DFT results

| formula | system | functional | remark | result |
|---|---|---|---|---|
| glassy SiO2 | one Xe atom | transition-state theory on PBE0-D3(BJ) on r2SCAN+rVV10 geometries | not checked against measurements; a learned potential made the glass; uncertain by an order of magnitude or more; a real film may be far more permeable | log10 permeability in mol/(m s Pa) at 25 °C (dilute-gas limit, median of 5 cells) -54.4; log10 permeability in mol/(m s Pa) at 200 °C (dilute-gas limit, median of 5 cells) -39.7; log10 permeability in mol/(m s Pa) at 400 °C (dilute-gas limit, median of 5 cells) -32.2; log10 permeability in mol/(m s Pa) at 900 °C (dilute-gas limit, median of 5 cells) -24.6 |
| porous low-k organosilicate glass (SiCOH) with two methyl groups per three Si atoms (simulated as Si27C18O45H54) | one HCl molecule | transition-state theory on r2SCAN on r2SCAN+rVV10 geometries | not checked against measurements; the glass is a bond-switching model; may hold only below about 10^5 Pa; uncertain by an order of magnitude or more; a real film may be far more permeable; in some cells a lower path may be missing, or the top is approximate, as no saddle converged, or the gas only turns or shifts at the saddle | log10 permeability in mol/(m s Pa) at 25 °C (dilute-gas limit, median of 5 cells) -12.8 |